DFT results

Compound; Space group; Theory; Remark; Result
hexagonal barium calcium arsenide (BaCaAs₂); P-6m2; PBEsol; -; "G_Hill 23.98 GPa; VRH-averaged elastic modulus E 60.70 GPa; C11 72.97 GPa; C12 34.44 GPa; C13 25.08 GPa; C33 74.03 GPa"
Al2SnS; I-42d; PET-OMAD-S (machine-learned potential); -; "G_Hill 22.23 GPa; VRH-averaged elastic modulus E 58.59 GPa; C11 72.29 GPa; C12 46.71 GPa; C13 42.27 GPa; C33 74.83 GPa"
rhombohedral Cl₆Cu₂Te; R-3; rVV10; -; "G_Hill 7.52 GPa; VRH-averaged elastic modulus E 20.00 GPa; C11 38.26 GPa; C12 17.45 GPa; C13 10.75 GPa"
cubic strontium lanthanum iron oxide (Sr₂LaFeO₆); Fm-3m; MACE-MPA-0 (machine-learned potential); not the ground state; "G_Hill 38.61 GPa; VRH-averaged elastic modulus E 104.0 GPa; C11 199.7 GPa; C12 69.48 GPa; C44 26.82 GPa; VRH Poisson's ratio 0.346"
orthorhombic AlGaSe₃SrTe; Aem2; PET-OMAD-S (machine-learned potential); -; "G_Hill 18.18 GPa; VRH-averaged elastic modulus E 45.40 GPa; VRH Poisson's ratio 0.248; longitudinal wave velocity of the polycrystalline aggregate 3.388 km/s; polycrystalline transverse sound velocity 1.960 km/s; Debye temperature derived from elastic moduli 214.6 K"
hexagonal scandium zirconium tin nitride (ScZrSnN); P6₃mc; MACE-MPA-0 (machine-learned potential); -; "G_Hill 76.14 GPa; VRH-averaged elastic modulus E 192.3 GPa; C11 237.5 GPa; C12 94.55 GPa; C13 81.66 GPa; C33 225.8 GPa"
SrPt4Ag; F-43m; PET-MAD-S 1.6 (machine-learned potential); -; "G_Hill 63.66 GPa; VRH-averaged elastic modulus E 166.1 GPa; C11 209.8 GPa; C12 107.8 GPa; C44 73.84 GPa; VRH Poisson's ratio 0.305"
trigonal SeTeZn₂; P3m1; Stillinger-Weber (force field); -; "G_Hill 30.07 GPa; VRH-averaged elastic modulus E 79.41 GPa; C11 131.7 GPa; C12 62.43 GPa; C13 45.44 GPa; C33 102.7 GPa"
trigonal Ca₂Cl₂S; P-3m1; PET-OMat-S+D3(BJ) (machine-learned potential); -; "G_Hill 14.97 GPa; VRH-averaged elastic modulus E 37.58 GPa; C11 68.31 GPa; C12 19.96 GPa; C13 14.93 GPa; C33 24.59 GPa"
cotunnite-type CaH2; Pnma; PBEsol; -; "G_Hill 35.02 GPa; VRH-averaged elastic modulus E 85.24 GPa; VRH Poisson's ratio 0.217; longitudinal wave velocity of the polycrystalline aggregate 6.892 km/s; polycrystalline transverse sound velocity 4.144 km/s"
tetragonal Zr-Ti-Zn-In compound Zr₅TiZn₂In₄; I4/mmm; PET-OMat-S (machine-learned potential); -; "G_Hill 37.53 GPa; VRH-averaged elastic modulus E 99.12 GPa; maximum zone-centre phonon frequency ω_max of the modelled cell 219.3 cm⁻¹; energy of mixing ΔE_mix (reference states: Zr₃ZnIn₂ and Ti₃ZnIn₂, both in space group P4/mmm) 4.316 meV atom⁻¹; VRH Poisson's ratio 0.321; longitudinal wave velocity of the polycrystalline aggregate 4.392 km/s"
trigonal Ge₈PbSn₃; P3m1; GFN1-xTB (tight binding); -; "G_Hill 20.95 GPa; VRH-averaged elastic modulus E 56.49 GPa; C11 87.60 GPa; C12 54.54 GPa; C13 39.82 GPa; C33 116.4 GPa"
orthorhombic Cu-Zn-Al compound CuZn₂Al; Pmm2; PET-OMAD-S (machine-learned potential); -; "G_Hill 31.18 GPa; VRH-averaged elastic modulus E 84.46 GPa; VRH Poisson's ratio 0.354; longitudinal wave velocity of the polycrystalline aggregate 4.510 km/s; polycrystalline transverse sound velocity 2.143 km/s; Debye temperature derived from elastic moduli 301.2 K"
monoclinic barium yttrium lutetium oxide (Ba₄YLu₃O₁₀); C2; MACE-MPA-0 (machine-learned potential); -; "G_Hill 41.13 GPa; VRH-averaged elastic modulus E 107.3 GPa; maximum zone-centre phonon frequency ω_max of the modelled cell 631.8 cm⁻¹; energy of mixing ΔE_mix (reference states: Ba₂Lu₂O₅ and Ba₂Y₂O₅, both in space group Ima2) 0.704 meV atom⁻¹; VRH Poisson's ratio 0.304; longitudinal wave velocity of the polycrystalline aggregate 4.699 km/s"
hexagonal Mo-Co-Pt compound Mo₂Co₃Pt; P-6m2; EAM (force field); -; "G_Hill 29.42 GPa; VRH-averaged elastic modulus E 83.06 GPa; C11 208.1 GPa; C12 181.3 GPa; C13 102.0 GPa; C33 231.8 GPa"
Cd2Pt3Si; R-3m; PBEsol; -; "G_Hill 62.36 GPa; VRH-averaged elastic modulus E 167.7 GPa; C11 275.2 GPa; C12 127.8 GPa; C13 123.6 GPa; C33 324.2 GPa"
orthorhombic indium gallium nitride (In₂Ga₃N₅); Imm2; PET-OMat-S (machine-learned potential); -; "G_Hill 79.71 GPa; VRH-averaged elastic modulus E 201.3 GPa; VRH Poisson's ratio 0.263; empirical Vickers hardness estimate 12.04 GPa; longitudinal wave velocity of the polycrystalline aggregate 6.263 km/s; polycrystalline transverse sound velocity 3.552 km/s"
rhombohedral As₂Ga₇P₃Sb₂; R3m; PBEsol; -; "G_Hill 40.96 GPa; VRH-averaged elastic modulus E 102.2 GPa; C11 128.1 GPa; C12 39.54 GPa; C13 32.80 GPa; C33 139.9 GPa"
Al3GaN4; P-43m; PBEsol; -; "G_Hill 115.7 GPa; VRH-averaged elastic modulus E 290.7 GPa; maximum zone-centre phonon frequency ω_max of the modelled cell 702.6 cm⁻¹; energy of mixing ΔE_mix (reference states: GaN and AlN, both in space group F-43m) 0.704 meV atom⁻¹; VRH Poisson's ratio 0.256; empirical Vickers hardness estimate 17.47 GPa"
trigonal Ba₂F₂S; P-3m1; vdW-DF-C09; -; "G_Hill 24.95 GPa; VRH-averaged elastic modulus E 65.22 GPa; C11 85.88 GPa; C12 38.68 GPa; C13 42.05 GPa"
TiV2MoO6; R3; PET-OMat-S (machine-learned potential); -; "G_Hill 68.23 GPa; VRH-averaged elastic modulus E 181.1 GPa; C11 271.4 GPa; C12 131.0 GPa; C13 130.8 GPa; C33 245.7 GPa"
trigonal Ru-Al-Ni compound Ru₃AlNi₂; P3m1; r2SCAN; -; "G_Hill 121.8 GPa; VRH-averaged elastic modulus E 314.1 GPa; C11 426.1 GPa; C12 160.0 GPa; C13 153.7 GPa; C33 443.4 GPa"
tetragonal HfO₈SiZr₂; P-42m; PBEsol; -; "G_Hill 96.98 GPa; VRH-averaged elastic modulus E 256.5 GPa; C11 396.7 GPa; C12 159.5 GPa; C13 165.6 GPa"
ZnNiP; F-43m; PET-OMat-S (machine-learned potential); -; "G_Hill 28.60 GPa; VRH-averaged elastic modulus E 79.26 GPa; C11 142.8 GPa; C12 101.7 GPa; C44 35.73 GPa; VRH Poisson's ratio 0.386"